DFT results

Cd5Hg2Te7 in R3m was studied in HSE06, where its formation enthalpy equals -0.50 eV atom⁻¹. Within PET-OMat-S (machine-learned potential), InPt2Sc3 in #123 is found to have a formation enthalpy of -0.97 eV atom⁻¹. Within MACE-MPA-0 (machine-learned potential), Ni7Fe in #187 is found to have a formation enthalpy of -0.03 eV atom⁻¹. Within PBEsol, Sc4IrCoAu2 in R-3m is found to have a formation enthalpy of -0.69 eV atom⁻¹. InCuSb in #107 was studied in MS-B86bl (remark: doubtful: it includes the strain energy of another functional's geometry), where its formation enthalpy equals 0.14 eV atom⁻¹. Within PBEsol+D3(BJ), HgBeSiSe4 in #82 is found to have a formation enthalpy of -0.42 eV atom⁻¹. Within LAK, paramelaconite (Cu4O3) (remark: doubtful: it includes the strain energy of another functional's geometry) is found to have a formation enthalpy of -0.85 eV atom⁻¹. Within LDA, Ir5InAl4 in P4/mmm is found to have a formation enthalpy of -0.80 eV atom⁻¹. Within PET-OMat-S (machine-learned potential), Cu2MoB4 in #71 is found to have a formation enthalpy of 0.03 eV atom⁻¹. Within r2SCAN, GaGeP in P3m1 is found to have a formation enthalpy of -0.31 eV atom⁻¹. Al6Cu2AgPt in #156 was studied in PET-OMat-S (machine-learned potential), where its formation enthalpy equals -0.34 eV atom⁻¹. Co2ScC in #180 was studied in rMS-RPBEl (remark: doubtful: it includes the strain energy of another functional's geometry), where its formation enthalpy equals -0.28 eV atom⁻¹. Within PET-OMat-S (machine-learned potential), Pd3MnZr4 in #123 is found to have a formation enthalpy of -0.51 eV atom⁻¹. Al6Si5 in #167 was studied in r²SCAN+D3(BJ) (remark: doubtful: it includes the strain energy of another functional's geometry), where its formation enthalpy equals 0.16 eV atom⁻¹. Within PBEsol, Sn4SSe3 in #123 is found to have a formation enthalpy of -0.44 eV atom⁻¹. Within LDA, ZrTiVN3 in P3m1 is found to have a formation enthalpy of -2.09 eV atom⁻¹. Within r2SCAN, Cd2BeSe2Te in #156 is found to have a formation enthalpy of -0.66 eV atom⁻¹. InMnTa2 in #123 was studied in AM05, where its formation enthalpy equals 0.03 eV atom⁻¹. Sc3YO6 in #148 was studied in r2SCAN, where its formation enthalpy equals -3.78 eV atom⁻¹. WCoAs2 in #194 was studied in r2SCAN, where its formation enthalpy equals -0.10 eV atom⁻¹. Within PBEsol, Cd2Pb2S3Te in #99 is found to have a formation enthalpy of -0.38 eV atom⁻¹. Within PBEsol, Pb5SSeTe3 in R3m is found to have a formation enthalpy of -0.21 eV atom⁻¹. Within MACE-MPA-0 (machine-learned potential), Ca4P2BrCl in I-4 is found to have a formation enthalpy of -1.42 eV atom⁻¹. Within PET-MAD-S 1.6 (machine-learned potential), Pt4Mo in #87 is found to have a formation enthalpy of -0.29 eV atom⁻¹. Ni2GeS4 in #227 was studied in LDA, where its formation enthalpy equals -0.45 eV atom⁻¹. AlInTe3 in #221 was studied in r2SCAN, where its formation enthalpy equals 0.01 eV atom⁻¹. CoSr2H5 in #107 was studied in PBEsol, where its formation enthalpy equals -0.52 eV atom⁻¹. Cd3Y3AgCuZn in P-6 was studied in mBEEF (remark: doubtful: it includes the strain energy of another functional's geometry), where its formation enthalpy equals -0.43 eV atom⁻¹. SnZn6S7 in R3m was studied in WC (remark: doubtful: it includes the strain energy of another functional's geometry), where its formation enthalpy equals -0.70 eV atom⁻¹. CoTaTi2 in #40 was studied in r2SCAN, where its formation enthalpy equals -0.07 eV atom⁻¹. Zn5In7 in #25 was studied in r²SCAN+SOC, where its formation enthalpy equals 0.11 eV atom⁻¹. Within r2SCAN, Ni2RuAgC in #123 is found to have a formation enthalpy of 0.25 eV atom⁻¹.